Computed values

BaTm2CuO5 in Pnma was studied in r2SCAN meta-GGA, where its m_e* along b equals 6.2 m_0 and its effective mass of electrons along the crystallographic a axis equals 15 m_0.

ScMgPd14 in P4/mmm was studied in r2SCAN meta-GGA, where its bulk resistivity times mean free path along the axis where the product is largest equals 12.8 ×10⁻¹⁶ Ω m².

Pa6NCl15 in Im-3m was studied in r²SCAN+rVV10, where its NN Pa–N separation equals 2.45 Å and its NN Pa–Cl separation equals 2.71 Å.

Within r²SCAN+U, potassium hypomanganate in I-42m is found to have a m*_DOS (electrons) of 7.6 m_0, a 300 K effective density of conduction-band states N_C of 5.2e+20 per cm³, a separation between the lowest conduction band and the next one of the same spin of 0.00 eV, a m_h* of 6.0 m_0, a valence-band density-of-states effective mass of 7.5 m_0 and a N_v at room temperature of 5.1e+20 per cm³.

Gd4N2SeS2 in C2/m was studied in r2SCAN meta-GGA, where its n(Gd 5d) per atom summed over filled states equals 1.6, its occupied Gd 5d band center relative to the valence band maximum equals -2.26 eV, its n(Gd 4f) per atom summed over filled states equals 7.1, its occupied Gd 4f band center relative to the valence band maximum equals -3.78 eV, its n(N 2p) per atom summed over filled states equals 4.0 and its occupied N 2p band center relative to the valence band maximum equals -1.33 eV.

C14H12N2O2 in Pc was studied in HSE06 hybrid DFT, where its theoretical band gap equals 2.94 eV.

C18H14N2O2 in P-1 was studied in r²SCAN+rVV10, where its mean atoms-in-molecules (AIM) basin volume for C equals 10.2 Å3, its mean atoms-in-molecules (AIM) basin volume for H equals 6.1 Å3, its mean atoms-in-molecules (AIM) basin volume for O equals 15.5 Å3 and its mean atoms-in-molecules (AIM) basin volume for N equals 12.2 Å3.

Within r2SCAN meta-GGA, BaZn3Al2 in Cmcm is found to have an atomic volume of 20.5 Å3/atom.